Simulation summary

Within DFT-r2SCAN, the (110) Ta₅W₃ surface (space group P4/mmm) (film 4.6 angstroms in thickness) (remark: doubtful) is found to have a density of states within about 0.2 eV of the Fermi level of 0.855 states/eV per atom.
Within DFT-HSE06, Y₅NiAu₄ (space group P4/mmm) is found to have a computed band gap of 0.00 eV.
Within B3LYP, Si₂AsNO (space group P2₁) is found to have a computed band gap of 4.03 eV.
Within r2SCAN+SOC, Zr substituting for Y (3-fold site) in Y2PTe (space group R3m) (1 in 14) is found to have a density of states within about 0.4 eV of the Fermi level of 0.403 states/eV per atom.
Ga substituting for Al (Ga_Al) (site 4 of 4) in Ag₃Al₄ (space group R3m) (1 out of 16) was studied in DFT-r2SCAN, where its lattice constant a equals 2.922 Å, its lattice constant c equals 46.74 Å, its mean distance from the doped site to its 12 nearest neighbours equals 2.856 Å and its change in volume per atom equals 0.156 %.
Within r2SCAN+SOC, Hf substituting for Ti (Hf_Ti) (site 2 of 3) in TiCu₂Al (space group P4mm) (1 out of 12) is found to have a density of states within about 0.4 eV of the Fermi level of 0.426 states/eV per atom.
Within TM, the (100) surface of PtB (space group I4/mmm) (5.7 Å film) (remark: doubtful: it includes the strain energy of another functional's geometry) is found to have a surface energy of 2.29 J/m².
Rh substituting for Pt (site 3 of 3) in a sheet of VPt3S2Se6 (16.7% Rh) was studied in DFT-HSE06, where its ionization potential equals 5.87 eV.